Computed values

Calculations on α-HfMo2O8 with r2SCAN+rVV10 yield a magnetic moment per atom of 0.00 μB per atom.